compound	symmetry	system	theory	remark	result
gaseous IrH2Cl2⁻	-	singlet, anion of: dichlorodihydridoiridium	ωB97X-D3(BJ)	-	zero point energy (ZPE) 0.458 eV; lowest harmonic vibrational wavenumber 107 cm^-1; maximum harmonic vibrational wavenumber 2478 cm^-1
amorphous InGaZnO4	-	Ga atom (bonded to 4 O; 2.81 Å from the defect) at an O vacancy holding one H (charge -1; as H on metal; the missing O was bonded to 2 Ga and 1 Zn; nearest metals Ga at 1.6 Å, Zn at 1.6 Å, Ga at 1.9 Å, Zn at 3.6 Å and Ga at 3.8 Å)	r²SCAN	such values missed their lab check; a learned potential made the glass; metals trap two of the electrons, and in HSE06 such forms are almost never as stable as charge +1; includes a lasting rearrangement of the glass	C_Q (e²qQ/h) of ⁷¹Ga -9.5 MHz; η (EFG) 0.63
clean C54 TiSi₂(001) surface	-	surface Si atom (bonded to 3 Si and 2 Ti, and to O of the adsorbate; 0.6 Å above the adsorbate-free surface's top heavy atom) beside intact adsorbed RuO4, adsorbate coverage of 0.64 per nm²	r2SCAN+rVV10	the thin slab distorts; the surface is metastable, as it has a lower form; partly dissociated, with a bond stretched by over 18%; at best metastable, as a reacted form is lower; a bond of the surface opens	Si-Si bond length (min) 2.43 Å; largest bonded Si–Si distance 2.60 Å; smallest bonded Si–Ti distance 2.46 Å; maximum bond distance r_max(Si–Ti) 2.78 Å; surface–adsorbate Si–O bond length 1.66 Å
substitutional nitrogen impurity (N_O) in an amorphous oxide of In and Zn in the atomic ratio 5:1	-	on the site of a host O formerly bound to In (2.08 Å), In (2.13 Å), In (2.17 Å) and In (2.27 Å)	DD-PBE0	a learned potential made the glass; not checked against measurements, and a related check on crystals missed; one site in one model	transition level ε(+/-) measured down from the CBM 0.83 eV; transition level ε(+/-) measured from the VBM 1.55 eV
gas-phase reaction Zn(OtBu)2 + HF → ZnF(OtBu) + tBuOH	-	-	ωB97M(2)//PBE0-D3(BJ)	not checked against measurements; the saddle lies below the separated products; the reactants first form a complex; the barrier from the reactants' complex may be much higher	ΔH‡ (298 K), one step, relative to separated reactants -47.9 kJ mol⁻¹
the reaction CHOH* → CH* + OH* on Ir(111)	-	-	harmonic transition-state theory on rev-vdW-DF2	this method missed its lab check on barriers	200 °C forward rate constant, log10(k/s⁻¹) 6.5; 300 °C forward rate constant, log10(k/s⁻¹) 7.5; 400 °C forward rate constant, log10(k/s⁻¹) 8.2; log₁₀(k_−1/s⁻¹), reverse step, per site with θ = 1 for each reacting adsorbate, T = 300 °C 5.0
Mo	Im-3m	free-standing 2.28 nm thick (111) film, 25 atomic layers	PBEsol on rescaled r2SCAN geometries	this method missed its lab check on elements' work functions	workfunction ϕ 4.09 eV
Sn solute at the CSL-matched Cu(111)‖Ru(0001) interface	-	one solute per 0.72 nm² of interface, lattice-matched at 13:12 surface cells with a 16.1° twist, mismatch strain of -2.7% and -2.7% taken up by Ru	r²SCAN	not checked against measurements; an idealized interface, with no sites tried inside the Ru	E_seg at the most favorable segregation site, relative to a substitutional site in bulk Cu (negative if bound) -0.41 eV
niobium metal (Nb)	Im-3m	N hopping between interstitial positions	PBEsol on rescaled r2SCAN geometries	the same calculation in r2SCAN missed its lab check on diffusivities	migration energy for three-dimensional diffusion excluding zero-point energy 1.50 eV; 3D diffusion barrier with r2SCAN zero-point correction 1.47 eV
amorphous indium-gallium oxide (1:5 In:Ga)	-	O atom (bonded to 3 Ga at 1.86 to 1.93 Å) (the lower in coupling of 2 such), quenched, defect-free, sample ID 1	LAK on r2SCAN geometries	such values missed their lab check; a learned potential made the glass	¹⁷O quadrupolar coupling constant C_Q 5.13 MHz
zinc-blende boron phosphide	-	As on the B site	r²SCAN	-	number of unpaired electrons (q = +2) 0.0; number of unpaired electrons (q = +1) 1; number of unpaired electrons (q = 0) 0.0; local magnetic moment on the As atom in charge state +1, within its PAW sphere 0.07 Bohr magnetons
polar orthorhombic (Pca21) HfO2 with La on 12.5% of the cation sites and compensating vacancies on 3.12% of the O sites	-	stress-free, one quasi-random Hf28La4O62 cell	r²SCAN	not checked against measurements	Hill bulk modulus, BH 185 GPa; isotropic aggregate shear modulus, (GV + GR)/2 79 GPa
gas-phase reaction In(NMe2)(OiPr)2 → In(NMe2)(OiPr) + OiPr	-	-	ωB97M-V//PBE0-D3(BJ)	not checked against measurements	BDE at 298 K 306.0 kJ mol⁻¹; free energy change ΔG for the reaction at 298 K, 1 bar 248 kJ mol⁻¹; free energy change ΔG for the reaction at 500 K, 1 bar 206 kJ mol⁻¹; free energy change ΔG for the reaction at 700 K, 1 bar 163 kJ mol⁻¹
Si-Si scission by H2O(l) (Si model cluster: SiH₂(SiH₃)-SiH₃)	-	adduct-free direct route in pure H₂O, 3 explicit waters in addition to the reactants	LC-ωPBE-D3(BJ)/SMD//B3LYP-D4	this method missed its lab check; the change with temperature is unreliable	log₁₀(k_TST/s⁻¹) per bond (pure H₂O, 80 °C) -9.1; log₁₀(k_TST/s⁻¹) per bond (pure H₂O, 160 °C) -6.4
a free-standing (-201) film of 10 cation layers cut from β (C2/m) Ga2O3	-	indexed on a 12.2 × 3.0 × 5.8 Å cell, bare	r2SCAN+rVV10	not checked against measurements	surface formation energy (mean of both faces) 1.30 J m⁻²; energy relative to the bulk β (C2/m) phase 181.4 meV per cation; magnitude of the vacuum potential step across the slab 0.00 eV
the second intermediate in the aqueous cleavage of the Si-H bond of SiH2(SiH3)-H (a cluster model of silicon) by OH⁻	-	3 further explicit waters, etchant at 1 mol/L, associative path; at this point: with the bond broken and a new group on the center	B3LYP-D4/C-PCM	-	d(Si–H) for the bond to the leaving group 3.407 Å; Si–O distance to the incoming group 1.654 Å; angle between the newly formed bond and the leaving-group bond 38 degrees